First-principles data

[DFT-r2SCAN] an O vacancy with added 2 H near the interface of amorphous Al2O3 on amorphous InGaZn4O7, 5.2 Å into the amorphous Al2O3 from interface 1 (remark: one site in one model; not checked against measurements): binding energy (positive if bound) relative to 2 free H atoms (charge 0 before and after) = 5.67 eV
[r2SCAN+rVV10] Se vacancy with added 2 H near the interface of amorphous HfO2 on monolayer WSe2, d = 1.6 Å from interface 1 into ML WSe2 (remark: one site in one model; not checked against measurements): binding energy (positive if bound) relative to 2 free H atoms (charge 0 before and after) = 5.23 eV, binding energy (positive if bound) relative to 2 free H atoms (charge -1 before and after) = 5.23 eV, binding energy (positive if bound) relative to 2 free H atoms (charge -2 before and after) = 5.38 eV, binding energy (positive if bound) relative to 2 free H atoms (Fermi level at the VBM of monolayer WSe2) = 5.84 eV, binding energy (positive if bound) relative to 2 free H atoms (Fermi level at mid-gap of monolayer WSe2) = 5.23 eV, binding energy (positive if bound) relative to 2 free H atoms (Fermi level at the CBM of monolayer WSe2) = 5.33 eV
[DFT-r2SCAN] regular Si-Si bond with added 2 H near the interface of SiO2 on Si(001) (model 2), distance from interface 1 into the Si: 1.9 Å (remark: one site in one model; the defect moves or rebonds away from this site; not checked against measurements): binding energy (positive if bound) relative to 2 free H atoms (charge 0 before and after) = 4.77 eV, binding energy (positive if bound) relative to 2 free H atoms (Fermi level at the VBM of Si) = 4.77 eV, binding energy (positive if bound) relative to 2 free H atoms (Fermi level at mid-gap of Si) = 4.77 eV, binding energy (positive if bound) relative to 2 free H atoms (Fermi level at the CBM of Si) = 4.77 eV
[DFT-HSE06] O vacancy with 2 added H atoms near the amorphous Al2O3/amorphous InGaZnO4 interface, depth in a-InGaZnO4 = 1.6 Å, relative to interface 2 (remark: one site in one model; includes a wider rearrangement of the stack; the passivant doesn't stay bonded at the defect; not checked against measurements): binding energy (positive if bound) relative to 2 free H atoms (charge +1 before and after) = 3.65 eV